r2SCAN with semicore states run on amorphous InGaZnO4 (cooled at 270 K/ps), O atom (bonded to 2 In, 1 Ga and 1 Zn at 1.90 to 2.25 Å), defect-free, quenched sample 8 (remark: such values missed their lab check; a learned potential made the glass) finished: quadrupole coupling C_Q of ¹⁷O = 3.77 MHz